Within PBEsol, the (0001) surface plane of Co$_{4}$Ni$_{3}$ (P6$_{3}$/m, No. 176) (9.9 Å slab) is found to have a surface energy per unit area of 2.46 J m⁻².
The (110) surface of LaCN2F (P21/m) (9.4 Å film) was studied in rev-vdW-DF2, where its EA equals 2.42 eV.
Within HSE06, Ag$_{2}$Au$_{6}$Ga$_{2}$Sb (Cm, No. 8) is found to have a calculated band gap of 0.00 eV.
AgSnGeSe$_{4}$ (C2, No. 5) was studied in HSE06, where its cell volume per atom equals 30.3 Å³/atom.
The (100) surface plane of Mn$_{2}$ZrGe$_{2}$ (I4/mmm, No. 139) (3.8 Å slab) was studied in HSE06, where its calculated band gap equals 0.00 eV.
Within r2SCAN+SOC, a cadmium substitutional on tantalum ($\mathrm{Cd_{Ta}}$) in Ta$_{2}$Co (I4/mcm, No. 140) (1 out of 16) (remark: doubtful: it includes the strain energy of another functional's geometry) is found to have a substitution energy E$_{sub}$ of 1.63 eV.
The (11-20) surface plane of Hf$_{4}$C$_{3}$ (R-3m, No. 166) (6.5 Å slab) was studied in PBEsol, where its surface energy per unit area equals 3.21 J m⁻².
The (110) surface plane of Ir$_{7}$Rh$_{3}$ (C2/m, No. 12) (11.0 Å slab) was studied in PBEsol, where its calculated band gap equals 0.00 eV.
Within r2SCAN, Ce substituting for Sr (4-fold site) in SrHfO3 (Cmcm) (1 in 8) is found to have a calculated largest gap near E$_{F}$ of 4.282 eV and a calculated occupied-unoccupied gap of 0.000 eV. In experiments on undoped SrHfO3 (cubic perovskite, Pm-3m), the band gap is 6.1 eV.
Neutral hydrogen in an interstitial position ($\mathrm{H_{i}}$) in Y$_{3}$GeTe$_{2}$ (P-3m1, No. 164) (pure-element reservoirs, 24-atom supercell) was studied in PET-OMAD-S (machine-learned potential), where its formation energy equals 0.06 eV.
Within PBEsol, a neutral cobalt-on-platinum antisite defect ($\mathrm{Co_{Pt}}$) (next to 4 Co, 4 Fe, 2 Ni and 2 Pt) in Fe$_{3}$Co$_{2}$Pt$_{2}$Ni$_{5}$ (Pmm2, No. 25) (pure-element reservoirs, 48-atom supercell) is found to have a formation energy of 0.30 eV.
Within PBEsol+D3, the (010) surface plane of In$_{5}$P$_{2}$As$_{2}$Sb (Cm, No. 8) (8.6 Å slab) (remark: doubtful: it includes the strain energy of another functional's geometry) is found to have a surface energy per unit area of 0.71 J m⁻².
Within PBEsol, a rhodium substitutional on magnesium ($\mathrm{Rh_{Mg}}$) in Mg$_{2}$C (Fm-3m, No. 225) (2.5% Rh-doped) (remark: doubtful: the cell's symmetry or starting geometry may have kept it from a lower structure) is found to have a calculated largest gap near E$_{F}$ of 0.249 eV and a calculated occupied-unoccupied gap of 0.016 eV.
An indium substitutional on aluminum ($\mathrm{In_{Al}}$) in Sc$_{3}$CoAl$_{3}$Sn$_{2}$ (P31m, No. 157) (1 out of 9) was studied in PBEsol, where its substitution energy E$_{sub}$ equals 0.56 eV.
Within HISS, Sc$_{2}$Ni$_{4}$GaGe$_{3}$ (P-4m2, No. 115) is found to have a density of electronic states g(E) within roughly 0.4 eV on either side of the Fermi level of 0.418 states/eV per atom.
Li substituting for Nb in A15 Nb3Ge (Pm-3n) (1 in 24) was studied in r2SCAN, where its density of electronic states g(E) within roughly 0.4 eV on either side of the Fermi level equals 0.883 states/eV per atom.
Within TM, a copper substitutional on platinum ($\mathrm{Cu_{Pt}}$) in SrPt$_{2}$GaAl (I-4m2, No. 119) (1 out of 10) (remark: doubtful: it includes the strain energy of another functional's geometry) is found to have a substitution energy E$_{sub}$ of 1.50 eV.
The (100) surface of Ti2Co (I4/mmm) (11.8 Å film) was studied in PBEsol+SOC, where its work function equals 3.85 eV.
VIrAl$_{2}$ (Fm-3m, No. 225) was studied in MACE-MPA-0 (machine-learned potential), where its lowest optical phonon frequency at Γ (imaginary shown as negative) equals 85.21 1/cm.
The (100) surface plane of Ga$_{2}$AlN$_{2}$As (Imm2, No. 44) (3.4 Å slab) was studied in r2SCAN, where its average nearest-neighbor distance equals 1.924 Å, its slab thickness between the outermost nuclei equals 5.731 Å and its shortest interatomic contact equals 1.796 Å.
A gallium substitutional on mercury ($\mathrm{Ga_{Hg}}$) in ordered Hg$_{0.25}$Zn$_{0.75}$Te (Pmn2$_{1}$, No. 31) (1 out of 4) was studied in vdW-DF3-opt2 (remark: doubtful: it includes the strain energy of another functional's geometry), where its substitution energy E$_{sub}$ equals 0.18 eV.
Y$_{4}$Se$_{3}$O$_{2}$ (C2/m, No. 12) was studied in LDA, where its density of electronic states g(E) within roughly 0.4 eV on either side of the Fermi level equals 0.332 states/eV per atom.
Within r2SCAN+rVV10, a neutral missing copper atom ($\mathrm{v_{Cu}}$) in Cs$_{2}$AgCuO$_{4}$ (Amm2, No. 38) (pure-element reservoirs, 32-atom supercell) is found to have a formation energy of 5.36 eV.
The (010) surface plane of ordered Cd$_{0.5}$Hg$_{0.5}$Se (Cm, No. 8) (6.5 Å slab) was studied in r2SCAN, where its ionization potential (IP) equals 5.67 eV.